{"compound": "LiGaGe2N4", "space_group": "I-4", "system": "temperature: 300", "method": "Boltzmann equation in PET-MAD, on a structure that the potential relaxed and DFT didn't", "Tr(κ_L)/3 at room temperature (BTE, ML interatomic potential) [W m⁻¹ K⁻¹]": 69.50, "maximum directional lattice thermal conductivity κ_lat at room temperature (BTE with MLIP force constants) [W m⁻¹ K⁻¹]": 75.88, "LTC in the most thermally resistive direction at room temperature from the phonon Boltzmann equation with MLIP force constants [W m⁻¹ K⁻¹]": 66.31, "ratio of maximum to minimum directional lattice thermal conductivity at room temperature from the Boltzmann transport equation with a machine learning interatomic potential": 1.14, "directionally averaged lattice thermal conductivity κ_L of the isotopically pure crystal at room temperature from the phonon BTE with an ML potential [W m⁻¹ K⁻¹]": 78.96, "mean ratio of phonon linewidth to phonon frequency at room temperature from the Boltzmann equation with MLIP force constants [%]": 0.33}
{"compound": "RbBiNb4O12", "space_group": "R3", "method": "DFT-r2SCAN", "calculated density [g/cm^3]": 5.63, "cohesive energy E_c [eV/atom]": 6.07}